[vdW-DF-cx] Re4 Ta2 W1 [C2/m, No. 12] (remark: doubtful: it includes the strain energy of another functional's geometry): mixing energy relative to Ta₂W₅ and Ta₂Re₅ in the C2/m structure = -28.23 meV per atom
[PET-OMAD-S (machine-learned potential)] Ti10Sn7 [P-31m], Hf substituting for Ti (14-fold site), 1 in 20: energy of substitution = 0.05 eV
[HSE06] Pt4AuCu [P4/mmm], neutral Au-on-Pt antisite (next to 4 Cu and 8 Pt), 24-atom cell: electronic DOS in a window of about ±0.4 eV centered on the Fermi energy = 0.686 states/eV per atom
[r2SCAN] L12 Pt₃In [Pm-3m, No. 221], Fe incorporated on the Pt sublattice (FePt), 1 out of 24: unit-cell parameter a = 4.013 Å, average distance from the dopant site to its 12 nearest neighbors = 2.805 Å, lattice volume change on a per-atom basis = -0.141 %
[PBEsol] Hf2 In3 Zr1 [Cmmm, No. 65]: formation enthalpy = -0.28 eV/atom
[DD-RSH-CAM] ordered Mg₀.₅Zn₀.₅Se [Cmmm, No. 65]: calculated VBM–CBM gap = 3.49 eV
[HLE16] Cd4S3Se [Pm], neutral Cd interstitial, 32-atom cell: calculated largest gap near E_F = 1.353 eV, calculated HOMO-LUMO gap = 1.082 eV
[MS1] Al1 As7 Ga4 In2 [R3m, No. 160], neutral In-on-Al antisite defect (InAl), 56-atom cell, chemical potentials of the pure elements (remark: doubtful: it includes the strain energy of another functional's geometry): energy of formation = 0.80 eV
[PBEsol] cubic Laves phase YbNi₂, neutral Yb vacancy defect (VYb), supercell of 24 atoms: mean outward relaxation of the nearest neighbours around the defect = -0.039 Å
[r2SCAN] B2 O6 Sn1 Ti1 [R-3, No. 148], Hf incorporated on the Ti sublattice (HfTi), 1 out of 4: energy of substitution = -1.31 eV
[HSE06] Ge1 La6 Se5 [C2/m, No. 12], I incorporated on the Se sublattice (ISe) (site 3 of 3), 1 out of 15: electronic DOS in a window of about ±0.4 eV centered on the Fermi energy = 0.402 states/eV per atom
[HSE06] Cd2 Mg1 S4 Zn1 [R3m, No. 160], neutral Zn-on-Mg antisite defect (ZnMg), 32-atom cell, chemical potentials of the pure elements (remark: doubtful: it includes the strain energy of another functional's geometry): energy of formation = 1.26 eV
[SevenNet-0 (machine-learned potential)] Ga2 Ni12 Ta1 W1 [I4/mmm, No. 139]: cell volume per atom = 11.8 Å³/atom
[PBEsol] ordered AlAs₀.₈Sb₀.₂ [Imm2, No. 44]: cell volume per atom = 24.1 Å³/atom
[HSE03] In3 Te1 (110) [P4/mmm, No. 123], d_slab = 5.6 Å (remark: doubtful: it includes the strain energy of another functional's geometry): γ_surf = 0.26 J m-2
[PBEsol] As1 Nb2 Ti1 [P1, No. 1], neutral Ti vacancy defect (VTi), 32-atom cell, chemical potentials of the pure elements (remark: doubtful: it relaxed to a cell whose proportions differ from the given one's by over 8%): energy of formation = 2.79 eV
[r2SCAN] Ba6 N1 Na16 [Im-3m, No. 229], neutral Na vacancy defect (VNa) (6-fold site), 46-atom cell, chemical potentials of the pure elements: energy of formation = 0.52 eV
[r2SCAN] IrCo2NiGa4 [R-3m], (11-20) surface, 8.2 Å film: net magnetic moment μ = 0.32 μ_B/atom
[HSE06] Ag1 Pd1 Sc1 (110) [I4mm, No. 107], d_slab = 9.7 Å: work function φ = 3.73 eV
[PBEsol] Cs1 I3 Yb1 [Pnma, No. 62]: calculated direct band gap = 0.991 eV
[N12] Hf1 Nb1 Ni1 Si2 (010) [C2/m, No. 12], d_slab = 7.6 Å: work function φ = 4.07 eV
[r2SCAN] Ir3 Zn2 (10-11) [R-3m, No. 166], d_slab = 4.7 Å: work function φ = 4.90 eV
[PET-MAD-S 1.6 (machine-learned potential)] As4 P1 Se3 Y8 [R-3m, No. 166], neutral As-on-Se antisite defect (AsSe), 32-atom cell, chemical potentials of the pure elements: energy of formation = 0.50 eV
[HSEsol] Ge1 Te4 Zn2 (101) [I-42m, No. 121], d_slab = 10.6 Å: calculated direct band gap = 1.808 eV